Q: What does r2SCAN + SOC give for FePd₄Cu in Cmmm, No. 65?
A: The orbital moments (spins along a, Fe) is 0.058 μB and the orbital moments (spins along c, Fe) is 0.056 μB.

Q: What does r2SCAN + SOC give for Li₄AgCrCl₈ in Cmmm, No. 65?
A: The orbital moments (spins along c, Cr) is -0.015 μB.

Task: estimate the r2SCAN + SOC result for Fe₃Rh₄Ga in P4/mmm, No. 123.
Answer: orbital moments (spins along c, Rh) 0.047 μB and orbital moments (spins along a, Rh) 0.047 μB

Q: What does r2SCAN + SOC give for ScFeGa in C2/m, No. 12?
A: The orbital moments (spins along [0.05 0 1], Sc) is -0.006 μB, the orbital moments (spins along [0.05 0 1], Fe) is 0.052 μB, the orbital moments (spins along [0.05 0 1], Ga) is 0.000 μB, the orbital moments (spins along b, Sc) is -0.008 μB, the orbital moments (spins along b, Fe) is 0.052 μB and the orbital moments (spins along b, Ga) is 0.002 μB.

Task: estimate the r2SCAN + SOC result for CuNi₆S₈ in R3̄, No. 148.
Answer: orbital moments (spins along a, Ni) 0.018 μB

Q: What does r2SCAN + SOC give for TaMnRu₂ in P4/mmm, No. 123?
A: The orbital moments (spins along [110], Mn) is 0.028 μB and the orbital moments (spins along [1 −1 0], Mn) is 0.026 μB.

Task: estimate the r2SCAN + SOC result for ScMnCu₄Zn₂ in P4/mmm, No. 123.
Answer: orbital moments (spins along c, Mn) 0.008 μB and orbital moments (spins along a, Mn) 0.009 μB

Task: estimate the r2SCAN + SOC result for RhPd14In in Amm2.
Answer: orbital moments (spins along b, Rh) 0.102 μB and orbital moments (spins along c, Rh) 0.098 μB

Q: What does r2SCAN + SOC give for Fe₂Co₂Al in R3̄m, No. 166?
A: The orbital moments (spins along c, Fe) is 0.051 μB, the orbital moments (spins along c, Al) is -0.002 μB, the orbital moments (spins along a, Fe) is 0.048 μB and the orbital moments (spins along a, Al) is -0.002 μB.

Q: What does r2SCAN + SOC give for Mn₂CoIr₉ in P4/mmm, No. 123?
A: The orbital moments (spins along c, Co) is 0.064 μB and the orbital moments (spins along [110], Co) is 0.049 μB.

Q: What does r2SCAN + SOC give for MnRh₄Ga₃ in Pmmm, No. 47?
A: The orbital moments (spins along a, Mn) is 0.019 μB and the orbital moments (spins along c, Mn) is 0.017 μB.

Task: estimate the r2SCAN + SOC result for Hf₂Co₃Al in P6₃/mmc, No. 194.
Answer: orbital moments (spins along a, Co) 0.027 μB and orbital moments (spins along [120], Co) 0.032 μB